Crystal; System; Functional; Remark; Reactive adsorption energy from the gas (negative if exothermic) [eV]
Hf(NEt2)4 adsorbed on α-cristobalite SiO2(101) with 4.9 single silanols per nm²; coverage 0.61 per nm², reacted: HfC16H41N4 (with H from the surface, on O); r2SCAN+rVV10; "this method missed its lab check; other products may be lower"; -1.95
adsorbed Br2 on unpassivated Si(100) with a p(2×2) buckled-dimer reconstruction; coverage 0.85 per nm², reacted: split into 2 × Br (on Si), 1 Br-Br bond opened; HSE06-D3//r2SCAN+rVV10; the same calculation in r2SCAN+rVV10 missed its lab check; -4.96
SiI4 adsorption complex on OH-covered amorphous HfO2, with 6.7 OH groups/nm²; coverage 0.84 per nm², reacted: split into SiI3 (on O) and I (on Hf), 1 I-Si bond opened; HSE06-D3//r2SCAN+rVV10; "not checked against measurements; one small patch, and a learned potential made the glass; other products may be lower"; -2.90
atomic Cl on H/Ge(111) with a single H bonded to each top Ge atom; coverage 0.80 per nm², reacted: HCl (with H from the surface, unbound); r2SCAN+rVV10; "not checked against measurements; other products may be lower"; -1.62
AlMe adsorbed on hydroxylated α-Al2O3(0001), with 15.3 bridging OH per nm²; coverage 0.73 per nm², reacted: AlCH4 (with H from the surface, on O); r2SCAN+rVV10; "not checked against measurements; other products may be lower"; -4.06